First-principles data

According to HSE06 (partly with r2SCAN force constants) + T-matrix and Boltzmann transport, a carbon atom occupying an indium lattice site (CIn) in InP (indium phosphide) (charge +1, defect conc. 1E20 cm-3, w/o free-carrier scattering) (remark: the same calculation in r2SCAN missed its lab check on dopants that give free carriers) has a LTC at 300 K with the defect modelled solely by its mass difference ΔM of 36.9 W m⁻¹ K⁻¹.
According to DFT-r2SCAN, the V_Ti–B complex in tetragonal TiAl (titanium aluminide) (No. 123) (B with 4 Ti and 8 Al neighbors, incl. Ti vacancy formation, μ_B from B₂H₆ with H₂ as product, μ_Ti from pure Ti) (remark: not checked against measurements; run without spin, though r2SCAN would give the crystal moments) has a heat of solution without zero-point correction of 2.04 eV.